GaSc3Te6 (Cmc2_1), Zr on the Sc site (ZrSc), site 4a at 0 0.09 0, in the growth that favours it most; r2SCAN+rVV10 with HSE06 band edges (remark: further charges may be stable); midgap formation energy: 0.14 eV
chalcopyrite ZnSiAs2 (I-42d), H interstitial (H_i), in the growth that favours it most; r2SCAN with HSE06 band edges; midgap formation energy: 1.84 eV